| compound | case | method | largest angle subtended at Ru by C and Cl [deg] |
|---|---|---|---|
| gaseous RuCl(CO)3⁻ | singlet, anion of: tricarbonylchlororuthenium | ωB97X-D3(BJ) | 169 |